Q: What does RPBE give for Si solute substituting for Fe at the edge dislocation with Burgers vector 1/2⟨111⟩ in Fe (elemental iron) (Im-3m, cubic) (b = 1/2⟨111⟩, ξ ∥ ⟨112⟩, (110) glide plane, defect repeated periodically every 7.0 Å along the line) (remark: functionals differ widely in iron)?
A: The Hirshfeld moment of Si (in the bulk) is 0.10 μB.